formula & space group & system & functional & remark & result \\
\hline
substitutional Ni replacing one Si atom in the outermost plane of the Si-terminated C49-TiSi$_2$(021) surface & - & axes a < c < b, Ni relaxes off the site & r2SCAN+rVV10 on rescaled rev-vdW-DF2 geometries & the same calculation in rev-vdW-DF2 missed its lab check on pure metals; the real surface would probably be partly covered by its own adatoms; reference state: not fully relaxed & segregation energy (from the like site 5.4 Å deep, negative if this site is favored) 0.12 eV \\
C & Fd$\bar{3}$m & Se on C's site at the intrinsic stacking fault on (111), charge 0 & PBEsol on rescaled r2SCAN geometries (VASP) & not checked against measurements; a lower structure may be missing & segregation energy (on the site nearest the fault plane, negative if bound) -0.663 eV \\
Re & P63/mmc & Os on Re's site at the I2 stacking fault on (0001) & DFT (r2SCAN) & not checked against measurements & segregation energy (on the site nearest the fault plane, negative if bound) 0.194 eV; segregation energy (on the lowest site near the fault, negative if bound) -0.007 eV \\
AlN & F$\bar{4}$3m & interstitial Na at the intrinsic stacking fault on (111), charge +1 & r2SCAN (VASP) & not checked against measurements; uncertain by about 0.02 eV from the potential step across the fault & segregation energy (on the lowest site in the fault, negative if bound, from the side of the polar fault on which the guest's energy is lower) -1.035 eV \\
TiN(100) with Nb in place of one Ti atom 0.2 Å below the surface & - & - & r2SCAN+rVV10 on rescaled rev-vdW-DF2 geometries & the same calculation in rev-vdW-DF2 missed its lab check on pure metals; reference state: run without spin, though it may be magnetic & segregation energy (from the like site 4.2 Å deep, negative if this site is favored) -0.21 eV \\
SiC & P6$_3$mc & interstitial Li at the quadruple Shockley stacking fault (4,4) on (0001), 4H polytype, Zhdanov numbers counted towards the Si face, charge +1 & HSE06 on r2SCAN geometries (VASP) & not checked against measurements; uncertain by about 0.01 eV from the potential step across the fault & segregation energy (on the lowest site near the fault's middle, negative if bound, from the side of the polar fault on which the guest's energy is lower) 0.065 eV \\
Pt & Fm$\bar{3}$m & Sb on Pt's site at the top of the slip by 1/6[11-2] on (111) & PBEsol on r2SCAN geometries & not checked against measurements & segregation energy (on the site nearest the fault plane, negative if bound) -0.214 eV \\
Hf in place of one Al atom 2.9 Å below the Al-terminated NiAl(100) surface & - & - & rev-vdW-DF2 & this method missed its lab check on pure metals & segregation energy (from the like site 5.7 Å deep, negative if this site is favored) -0.24 eV \\
InP & F$\bar{4}$3m & Mn on In's site at the coherent twin boundary on (111), a rotation twin, charge -1 & HSE06 on r2SCAN geometries (VASP) & not checked against measurements; a relaxation didn't converge; uncertain by about 0.005 eV from the potential step across the fault & segregation energy (on the site nearest the fault plane, negative if bound, from the side of the polar fault on which the guest's energy is lower) 0.003 eV; segregation energy (on the lowest site near the fault, negative if bound, from the side of the polar fault on which the guest's energy is lower) 0.000 eV \\
CdSe & P63mc & Ag on Cd's site at the I2 stacking fault on (0001), charge -1 & HSE06 on r2SCAN geometries (VASP) & not checked against measurements; uncertain by about 0.01 eV from the potential step across the fault & segregation energy (on the site nearest the fault plane, negative if bound, from the side of the polar fault on which the guest's energy is lower) 0.013 eV; segregation energy (on the lowest site near the fault, negative if bound, from the side of the polar fault on which the guest's energy is lower) -0.003 eV \\
Si & Fd-3m & V on Si's site at the intrinsic stacking fault on (111), charge +1 & DFT (r2SCAN) & not checked against measurements; the charge may not stay on the guest; the cell has no gap, so the charge may not stay on the guest & segregation energy (on the site nearest the fault plane, negative if bound) 0.023 eV; segregation energy (on the lowest site near the fault, negative if bound) 0.005 eV \\
single Sc_Si defect in the first atomic layer of Co/Si-terminated CoSi(100) & - & - & RPBE on rescaled rev-vdW-DF2 geometries & the same calculation in rev-vdW-DF2 missed its lab check on pure metals & segregation energy (from the like site 4.4 Å deep, negative if this site is favored) -1.10 eV \\